{"formula": "Ca2IrH5", "sg": "I4mm, No. 107", "xc": "r2SCAN", "maximum electromechanical coupling coefficient k_t² [%]": 0.4, "largest d33 over all crystal orientations [pC/N]": 2.4, "highest longitudinal piezoelectric stress constant [C/m2]": 0.24, "maximum effective transverse piezoelectric coefficient e31,f [C/m2]": 0.12, "g33,max [mV m/N]": 20.3, "largest ratio of the squared effective piezoelectric coefficient e31,f to the absolute permittivity [GPa]": 0.1}
{"formula": "potassium enneahydridorhenate", "sg": "P-62m, No. 189", "xc": "r2SCAN", "maximum electromechanical coupling coefficient k_t² [%]": 1.1, "largest d33 over all crystal orientations [pC/N]": 8.4, "highest longitudinal piezoelectric stress constant [C/m2]": 0.15, "maximum effective transverse piezoelectric coefficient e31,f [C/m2]": 0.22, "g33,max [mV m/N]": 135.0, "largest ratio of the squared effective piezoelectric coefficient e31,f to the absolute permittivity [GPa]": 0.8}
{"formula": "zinc-blende lithium fluoride", "sg": "F-43m, No. 216", "xc": "r2SCAN", "maximum electromechanical coupling coefficient k_t² [%]": 8.1, "largest d33 over all crystal orientations [pC/N]": 8.0, "highest longitudinal piezoelectric stress constant [C/m2]": 0.59, "maximum effective transverse piezoelectric coefficient e31,f [C/m2]": 0.51, "g33,max [mV m/N]": 184.0, "largest ratio of the squared effective piezoelectric coefficient e31,f to the absolute permittivity [GPa]": 7.1}
{"formula": "polar orthorhombic zirconium(IV) oxide", "xc": "r2SCAN", "maximum electromechanical coupling coefficient k_t² [%]": 2.9, "largest d33 over all crystal orientations [pC/N]": 3.3, "highest longitudinal piezoelectric stress constant [C/m2]": 1.52, "maximum effective transverse piezoelectric coefficient e31,f [C/m2]": 1.54, "g33,max [mV m/N]": 14.8, "largest ratio of the squared effective piezoelectric coefficient e31,f to the absolute permittivity [GPa]": 9.5}
{"formula": "Na3Dy2(BO3)3", "sg": "C2, No. 5", "xc": "r2SCAN", "maximum electromechanical coupling coefficient k_t² [%]": 1.1, "largest d33 over all crystal orientations [pC/N]": 4.3, "highest longitudinal piezoelectric stress constant [C/m2]": 0.45, "maximum effective transverse piezoelectric coefficient e31,f [C/m2]": 0.55, "g33,max [mV m/N]": 40.0, "largest ratio of the squared effective piezoelectric coefficient e31,f to the absolute permittivity [GPa]": 2.8}
{"formula": "KHClF", "sg": "Ima2", "xc": "r2SCAN", "maximum electromechanical coupling coefficient k_t² [%]": 8.2, "largest d33 over all crystal orientations [pC/N]": 20.7, "highest longitudinal piezoelectric stress constant [C/m2]": 0.40, "maximum effective transverse piezoelectric coefficient e31,f [C/m2]": 0.39, "g33,max [mV m/N]": 322.0, "largest ratio of the squared effective piezoelectric coefficient e31,f to the absolute permittivity [GPa]": 2.5}
{"formula": "LiLaTa2O7", "sg": "I-4m2, No. 119", "xc": "r2SCAN", "maximum electromechanical coupling coefficient k_t² [%]": 0.1, "largest d33 over all crystal orientations [pC/N]": 2.0, "highest longitudinal piezoelectric stress constant [C/m2]": 0.17, "maximum effective transverse piezoelectric coefficient e31,f [C/m2]": 0.21, "g33,max [mV m/N]": 6.9, "largest ratio of the squared effective piezoelectric coefficient e31,f to the absolute permittivity [GPa]": 0.2}
{"formula": "potassium acid carbonate", "sg": "P1, No. 1", "xc": "r2SCAN", "maximum electromechanical coupling coefficient k_t² [%]": 17.1, "largest d33 over all crystal orientations [pC/N]": 18.6, "highest longitudinal piezoelectric stress constant [C/m2]": 0.95, "g33,max [mV m/N]": 322.3, "hydrostatic piezoelectric coefficient dh [pC/N]": 10.2, "largest shear component of the piezoelectric tensor dij [pC/N]": 32.3}
{"formula": "La2NSeF", "sg": "P3m1, No. 156", "xc": "r2SCAN", "maximum electromechanical coupling coefficient k_t² [%]": 0.9, "largest d33 over all crystal orientations [pC/N]": 5.9, "highest longitudinal piezoelectric stress constant [C/m2]": 0.46, "maximum effective transverse piezoelectric coefficient e31,f [C/m2]": 0.65, "g33,max [mV m/N]": 35.1, "largest ratio of the squared effective piezoelectric coefficient e31,f to the absolute permittivity [GPa]": 2.6}
{"formula": "KLiBeH4", "sg": "P6_3, No. 173", "xc": "r2SCAN", "maximum electromechanical coupling coefficient k_t² [%]": 1.4, "largest d33 over all crystal orientations [pC/N]": 3.9, "highest longitudinal piezoelectric stress constant [C/m2]": 0.19, "maximum effective transverse piezoelectric coefficient e31,f [C/m2]": 0.04, "g33,max [mV m/N]": 80.0, "largest ratio of the squared effective piezoelectric coefficient e31,f to the absolute permittivity [GPa]": 0.0}
{"formula": "sodium hydride", "sg": "F-43m, No. 216", "xc": "r2SCAN", "maximum electromechanical coupling coefficient k_t² [%]": 9.6, "largest d33 over all crystal orientations [pC/N]": 16.1, "highest longitudinal piezoelectric stress constant [C/m2]": 0.44, "maximum effective transverse piezoelectric coefficient e31,f [C/m2]": 0.38, "g33,max [mV m/N]": 263.7, "largest ratio of the squared effective piezoelectric coefficient e31,f to the absolute permittivity [GPa]": 2.9}
{"formula": "wurtzite beryllium monosulfide", "sg": "P6_3mc, No. 186", "xc": "r2SCAN", "maximum electromechanical coupling coefficient k_t² [%]": 0.6, "largest d33 over all crystal orientations [pC/N]": 1.5, "highest longitudinal piezoelectric stress constant [C/m2]": 0.31, "maximum effective transverse piezoelectric coefficient e31,f [C/m2]": 0.18, "g33,max [mV m/N]": 23.8, "largest ratio of the squared effective piezoelectric coefficient e31,f to the absolute permittivity [GPa]": 0.5}
{"formula": "TbBiNb2O8", "sg": "P2, No. 3", "xc": "r2SCAN", "maximum electromechanical coupling coefficient k_t² [%]": 0.8, "largest d33 over all crystal orientations [pC/N]": 4.2, "highest longitudinal piezoelectric stress constant [C/m2]": 0.65, "maximum effective transverse piezoelectric coefficient e31,f [C/m2]": 0.70, "g33,max [mV m/N]": 17.8, "largest ratio of the squared effective piezoelectric coefficient e31,f to the absolute permittivity [GPa]": 2.1}
{"formula": "NaLi2Br3", "sg": "Cmc2_1, No. 36", "xc": "r2SCAN", "maximum electromechanical coupling coefficient k_t² [%]": 20.9, "largest d33 over all crystal orientations [pC/N]": 73.4, "highest longitudinal piezoelectric stress constant [C/m2]": 0.48, "g33,max [mV m/N]": 815.8, "hydrostatic piezoelectric coefficient dh [pC/N]": 12.6, "largest shear component of the piezoelectric tensor dij [pC/N]": 85.7}
{"formula": "NaBa(CO3)F", "sg": "P-6m2, No. 187", "xc": "r2SCAN", "maximum electromechanical coupling coefficient k_t² [%]": 9.0, "largest d33 over all crystal orientations [pC/N]": 26.2, "highest longitudinal piezoelectric stress constant [C/m2]": 1.08, "g33,max [mV m/N]": 141.9, "hydrostatic piezoelectric coefficient dh [pC/N]": 0.0, "largest shear component of the piezoelectric tensor dij [pC/N]": 52.4}
{"formula": "KBaIrH6", "sg": "F-43m, No. 216", "xc": "r2SCAN", "maximum electromechanical coupling coefficient k_t² [%]": 0.2, "largest d33 over all crystal orientations [pC/N]": 2.7, "highest longitudinal piezoelectric stress constant [C/m2]": 0.09, "g33,max [mV m/N]": 42.0, "hydrostatic piezoelectric coefficient dh [pC/N]": 0.0, "largest shear component of the piezoelectric tensor dij [pC/N]": 4.8}